Calculated properties

substitutional F at the O site in amorphous InGaZnO$_{4}$ quenched at 270 K/ps was studied in HSE06 (remark: a learned potential made the glass; not checked against measurements; some of its traps are shallow in r2SCAN, and may ionise in a larger cell), where its std. dev. of the charge-state transition level ε(+1/-1) over sites equals 0.26 eV.